DFT results

With r2SCAN, we obtain for Al6Ba6O18SrYb2 (space group R-3m, #166) a net magnetic moment μ of 0.0 μB per atom.